Sr2PtZn3 (Fmmm)
functional: r2SCAN
elastic constant (C44): 16.7 GPa
elastic constant (C55): 18.8 GPa
elastic constant (C66): 17.1 GPa

Li4NbO4 (I4/m)
functional: r2SCAN
elastic constant (C11): 125 GPa
elastic constant (C12): 66.3 GPa
elastic constant (C13): 53.5 GPa
elastic constant (C33): 129 GPa
elastic constant (C44): 34.5 GPa
elastic constant (C66): 88.0 GPa